crystal	symmetry	case	measured	theory	remark	result
tetragonal CoGaMo	#107	(100) facet, 11.0 Å thick	-	r2SCAN+rVV10	-	theoretical E_g 0.00 eV
monoclinic ordered GaAs0.6Sb0.4	#8	-	GaAs0.6Sb0.4 (alloy, F-43m): band gap = 0.95 eV (298 K, E0 transition; flash-evaporated films and bulk samples, optical measurement)	DFT-r2SCAN	-	theoretical largest gap near E_F 0.275 eV; theoretical HOMO-LUMO gap 0.275 eV
SrCaGe	P4/nmm	In substituting for Ca, 1 in 8	-	DFT-r2SCAN	-	energy of substitution 0.56 eV
Ga4Ge4Te3S	Pm	-	-	HSE06+D3(BJ)	doubtful: it includes the strain energy of another functional's geometry	mixing enthalpy with respect to R-3m GaGeTe and R-3m GaGeS 9.898 meV/atom
rhombohedral silver indium selenide	#166	lead at the indium position, 1 out of 7	-	MACE-MPA-0 (machine-learned potential)	-	energy of substitution 0.33 eV
tetragonal Br5ClCs2Ta	#107	tellurium at the chlorine position, 1 out of 4	-	PET-OMAD-S (machine-learned potential)	-	energy of substitution 1.40 eV
monoclinic In7Se8V	#8	distant pair	-	PET-OMat-S+D3(BJ) (machine-learned potential)	doubtful: it relaxed to a cell whose proportions differ from the given one's by over 8%	E_int of the pair (< 0 for attraction) -0.310 eV
tetragonal Au6In	#123	cadmium at the indium position, 1 out of 4	-	DFT-r2SCAN	-	lattice constant a 4.046 Å; c-axis length 8.263 Å; average bond length at the dopant site (12 nearest neighbors) 2.935 Å; per-atom volume change ΔV/V_0 -0.178 %
filled Re3B-type NPV3	-	-	-	DFT-r2SCAN	-	mean atomic volume 11.0 Å3/atom
orthorhombic Au3Pd	#25	neutral interstitial hydrogen, supercell of 32 atoms, under palladium-rich conditions	-	DFT-r2SCAN	-	energy of formation 0.16 eV
tetragonal ClCuIO2Sr2	#107	(100) facet, 7.9 Å thick	-	DFT-r2SCAN	-	avg. NN distance r_NN 2.345 Å; slab thickness between the outermost nuclei 7.850 Å; minimum nearest-neighbour distance 1.871 Å
rhombohedral BiLaO3	#148	(0001) facet, 9.9 Å thick	-	DFT-r2SCAN	-	ionization energy 2.28 eV
beta-PbO	Pbcm	Na substituting for Pb, 1 in 16	-	rVV10	-	lattice constant a 5.891 Å; b-axis length 5.523 Å; c-axis length 4.846 Å; average bond length at the dopant site (4 nearest neighbors) 2.376 Å; per-atom volume change ΔV/V_0 -1.594 %
Mg4CdZn3O8	P3m1	-	-	DD-r2SCANH	-	theoretical largest gap near E_F 3.393 eV; theoretical HOMO-LUMO gap 3.393 eV
La2Au3Cu	Pmm2	Ni substituting for Au (next to 3 Au), 1 in 12	-	DFT-PBEsol	-	energy of substitution 0.92 eV
hexagonal C2SeSnTi4	#187	neutral titanium-on-tin antisite defect, pure-element reservoirs, 32-atom supercell	-	MACE-MPA-0 (machine-learned potential)	-	energy of formation 1.02 eV